First-principles data

Crystal  Symmetry  Case  Method  Remark  Result
ReSeTe  P-1  -  HSE06+D3  -  theoretical band gap 1.2 eV
BaAu4As2  C2/m  -  AM05  doubtful: it includes the strain energy of another functional's geometry  ΔEf -0.2 eV atom⁻¹
Nb6Mo5Ge(001) surface  Immm  20.3 Å film  DFT-HSE06  -  workfunction 4.8 eV
ZnAs2  P2_1/c  In at the Zn position (In_Zn) (site 2 of 2), 1 in 16  DFT-r2SCAN  -  lattice parameter along the a axis 9.280 angstrom; b-axis length 7.707 angstrom; c-axis length 8.109 angstrom; average of the 4 shortest interatomic distances from the doping site 2.652 angstrom; volume change per atom 1.433 %
Sn4TeSe3  Pm-3m  -  HISS  doubtful: the cell and its end members may not have kept one structure  energy relative to the composition-weighted average of SnTe and SnSe in their Fm-3m forms 28.82 meV atom⁻¹
AlBiSe  -  atomically thin sheet  BEEF-vdW  -  EA 3.4 eV
Al6P5As  C222  Cd substituting for Al (next to 1 As and 3 P), 1 in 24  DFT-PBEsol  -  ΔE_sub 1.9 eV
Ga4N3As  Pmn2_1  neutral Ga vacancy (V_Ga) (site 1 of 4), 32-atom cell  HSEsol  -  DOS within ~0.4 eV of EF 0.186 states/eV per atom
Ba2LaTaO6  R-3  Se at the O position (Se_O), 1 in 18  DFT-HSE06  -  lattice parameter along the a axis 6.121 angstrom; c-axis length 15.26 angstrom; average distance from the dopant atom to the nearest neighboring atom 2.702 angstrom; volume change per atom 4.676 %
SrMnIrP2(100) surface  I-4m2  7.9 Å film  mBEEF  doubtful: it includes the strain energy of another functional's geometry  E_surf 0.8 J m-2
Sc2Pt3CuSi4  P-4m2  neutral Pt on the Sc site (Pt_Sc), 40-atom cell  DFT-r2SCAN  -  DOS within ~0.4 eV of EF 0.373 states/eV per atom
W6Mo3Cr3C2N10  Cm  -  DFT-HSE06  -  theoretical band gap 0.0 eV
La2AgSi  P2_1/m  neutral Ag vacancy (V_Ag), 32-atom cell, from the pure elements  TM  doubtful: it includes the strain energy of another functional's geometry  E_form 0.9 eV
PtSbAs  P2_13  neutral Sb on the As site (Sb_As), 48-atom cell, from the pure elements  optB88-vdW  doubtful: it includes the strain energy of another functional's geometry  E_form 0.6 eV
6H-BaFeO3  -  Co at the Fe position (Co_Fe) (site 2 of 2), 1 in 6  DFT-PBEsol  -  ΔE_sub 1.2 eV
In4PSb3  R3m  (11-20) surface, 6.7 Å film  DFT-HSE06  -  theoretical minimum direct band gap 1.120 eV
WPt12Al3  P4/mmm  Pb at the Al position (Pb_Al) (site 1 of 2), 1 in 6  TM  doubtful: it includes the strain energy of another functional's geometry  ΔE_sub 2.6 eV
Ga2Se2Te  Cc  -  DFT-PBEsol  -  lattice parameter along the a axis 11.82 angstrom; b-axis length 6.989 angstrom; c-axis length 7.625 angstrom
TiMnO4  Cccm  neutral Ti-on-Mn antisite, 36-atom cell, from the pure elements  DFT-PBEsol  -  E_form -4.0 eV
Nb3Co  Pm-3n  neutral Co on the Nb site (Co_Nb), 32-atom cell  r²SCAN+SOC  -  DOS within ~0.4 eV of EF 0.987 states/eV per atom
CaTiO3  Imma  N at the O position (N_O) (4-fold site), 1 in 24  PBE0  -  theoretical E_LUMO − E_HOMO 2.749 eV; net spin magnetisation per cell 1 μ_B; maximum site-projected spin moment 0.666 μ_B
Sb2SeTe2  -  neutral Sb vacancy (next to 2 Se and 4 Te) in a sheet, 20-atom cell  LAK  doubtful  workfunction 4.9 eV
MnTe2S6  C2/m  neutral interstitial F atom (F_i), 27-atom cell  PBEsol+DMFT  -  maximum long-time d-shell magnetic moment in the paramagnetic phase 4.031 μ_B; maximum equal-time d-shell moment 4.143 μ_B
CaCoC2O6  R-3  P at the O position (P_O), 1 in 24  DFT-r2SCAN  -  net spin magnetisation per cell 11 μ_B; maximum site-projected spin moment 2.677 μ_B
SrCa2In2Ge  Cmcm  -  HISS  -  DOS within ~0.4 eV of EF 0.316 states/eV per atom
Sr2TiSnO6  Fm-3m  -  rigid-ion Morse (force field)  -  incompressibility 162 GPa
CdCN2  R-3m  Ga at the Cd position (Ga_Cd), 6.25% Ga  DFT-r2SCAN  -  lattice parameter along the a axis 3.529 angstrom; c-axis length 14.51 angstrom; average of the 6 shortest interatomic distances from the doping site 2.105 angstrom; volume change per atom -1.317 %
BrCl  Cmcm  neutral Cl vacancy (V_Cl), 32-atom cell  DFT (LDA)  doubtful: the run may have ended in a false, metastable or unconverged electronic or spin state  net spin magnetisation per cell 0.048 μ_B; maximum site-projected spin moment 0.007 μ_B
HfZr2SiC4  P3m1  Lu substituting for Zr (site 2 of 2), 12.5% Lu  DFT-HSE06  -  theoretical largest energy gap near the Fermi level 1.361 eV; theoretical E_LUMO − E_HOMO 0.000 eV
Sc4IrCu2Al(10-10) surface  R-3m  5.3 Å film  DFT-r2SCAN  -  DOS within ~0.2 eV of EF 0.820 states/eV per atom
V4Mo4Cr  I4/mmm  (110) surface, 12.8 Å film  DFT-PBEsol  -  DOS within ~0.2 eV of EF 0.764 states/eV per atom
InGa4Sb5  I-4  -  DFT-r2SCAN  -  lattice parameter along the a axis 9.821 angstrom; c-axis length 6.220 angstrom